Within DFT-PBEsol, the (101) surface of Ti2NbRu3 (P4/mmm) (8.7 Å film) is found to have a surface energy of 3.0 J/m².
A (11-20)-oriented surface of Co1 Ni3 Pd1 (R3m, rhombohedral) (slab thickness = 5.1 Å) was studied in EAM (force field), where its surface energy equals 1.9 J/m².